Calculations on monoclinic IrLi2O3 in C2/m, monoclinic with hybrid DFT (HSE06) yield a theoretical energy gap of 1.22 eV.

Calculations on tetragonal CdMg3Se4 in I-42m, tetragonal with r2SCAN+rVV10 yield a theoretical energy gap of 2.64 eV.

Calculations on tetragonal Zn11Se10Cl2 in P-4m2, tetragonal with hybrid DFT (HSE06) yield a theoretical energy gap of 2.60 eV.

Calculations on Ti8SnGe16O47 in P1 with hybrid DFT (HSE06) yield a theoretical energy gap of 2.67 eV.